DFT results

InGaZnO4 in the amorphous phase, O atom (bonded to 2 In and 1 Ga; 3.97 Å from the defect) at interstitial H (charge -1; as H on metal; nearest metals Zn at 1.7 Å, In at 1.9 Å, Zn at 2.7 Å, In at 2.9 Å and Ga at 3.3 Å) / HSE06 on r²SCAN geometries (remark: such values missed their lab check; a learned potential made the glass; usually not the lowest form at this charge; includes a lasting rearrangement of the glass) / quadrupole coupling C_Q of ¹⁷O: 5.47 MHz
gas-phase reaction In(OtBu)3 + NH3 → In(NH2)(OtBu)2 + tBuOH / transition-state theory on PBE0-D3(BJ) (remark: not checked against measurements; the saddle lies below the separated products; the reactants first form a complex; the barrier from the reactants' complex may be much higher) / log10 of the rate per molecule in s⁻¹ under 100 Pa of the co-reactant (300 °C): 6.2 / log10 of the rate per molecule in s⁻¹ under 100 Pa of the co-reactant (400 °C): 5.7
bare TiN(100) versus amorphous Al2O3 with 7.2 OH per nm², initial uptake of MoOCl4 after the inhibitor acetic acid (100 Pa; a full layer wherever it stays), precursor at 10 Pa / transition-state theory on r²SCAN+rVV10 (no better than guessing on published processes) (remark: this method missed its lab check on sticking probabilities; first steps on ideal surfaces, not a film's selectivity; one patch of a glass that a learned potential made; the limits are for a further step that takes 1 s or no time; the slab has a lower form; this approach missed its lab check on selectivity; uptake on TiN(100) is rough) / lower limit of log10 of the uptake rate on TiN(100) over that on Al2O3 (250 °C): 15.8 / upper limit of log10 of the uptake rate on TiN(100) over that on Al2O3 (250 °C): 21.4
2H-WS2 in P6_3/mmc, interstitial H atom (H_i), 2H polytype, at the measured lattice, charge +1, D3h symmetry, atom: the defect's H, with 3 W as neighbours / r2SCAN / on-site force constant (stiffest axis, with all other atoms held): 9.33 eV/Å² / on-site force constant (middle axis, with all other atoms held): 9.20 eV/Å² / on-site force constant (softest axis, with all other atoms held): 1.98 eV/Å² / harmonic zero-point energy with H less that with D: 70 meV
the reaction CH2C* → CHC* + H* on Si-terminated HfSi(210) (axes b < c < a) / optB88-vdW//rev-vdW-DF2 (remark: not checked against measurements) / reaction energy (each species adsorbed separately): 0.65 eV
SiMeCl3 adsorbed on bare C54-TiSi2(001), coverage 0.64 per nm², reacted: split into SiCH3Cl2 (on Si and Ti) and Cl (on Ti), 1 Si-Cl bond opened / optB88-vdW (remark: not checked against measurements; the thin slab distorts; the surface is metastable, as it has a lower form; other products may be lower) / reactive adsorption energy from the gas (negative if exothermic): -2.65 eV
H* + MoF2* → HF* + MoF* on Si-terminated tetragonal MoSi2(112) / harmonic transition-state theory on optB88-vdW//rev-vdW-DF2 (remark: the same calculation in rev-vdW-DF2 missed its lab check on barriers; the surface itself rearranges) / log10 of the forward rate constant in s⁻¹ (200 °C, per site at unit coverages): 6.0 / log10 of the forward rate constant in s⁻¹ (300 °C, per site at unit coverages): 7.3 / log10 of the forward rate constant in s⁻¹ (400 °C, per site at unit coverages): 8.2 / log10 of the backward rate constant in s⁻¹ (300 °C, per site at unit coverages): 6.1
gas-phase dissociation AlCpH → AlH + Cp / B2GP-PLYP-D3(BJ)//ωB97X-D3(BJ) (remark: not checked against measurements) / bond dissociation energy at 0 K: 2.15 eV